Simulation summary

SevenNet-l3i5 (machine-learned potential) run on TaReS2Se2 (P3m1) (remark: doubtful: it includes the strain energy of another functional's geometry) finished: formation energy per atom = -0.55 eV atom⁻¹
PBEsol run on Re2CoB2 (P4/mbm) finished: formation energy per atom = -0.30 eV atom⁻¹
PBEsol run on AgMgGa2Ge2 (P3m1) finished: formation energy per atom = 0.05 eV atom⁻¹
LDA run on GeHf5N8 (F-43m) (remark: doubtful: it includes the strain energy of another functional's geometry) finished: formation energy per atom = -1.69 eV atom⁻¹
AM05 run on YNbO4 (P2/c) finished: formation energy per atom = -3.32 eV atom⁻¹
PBEsol run on HfNb2WN4 (Pmm2) finished: formation energy per atom = -1.23 eV atom⁻¹
LDA run on In7BP6As2 (Pm) finished: formation energy per atom = -0.11 eV atom⁻¹
PBE run on TiCoGe2 (P4/mmm) finished: formation energy per atom = -0.25 eV atom⁻¹